DFT results

CaPtN [P4$_2$/mmc, #131], biaxial ε$_∥$ = +1.5%, (110) plane by r2SCAN meta-GGA (remark: without LO-TO splitting) => ω$_{max}$(Γ) 878 cm⁻¹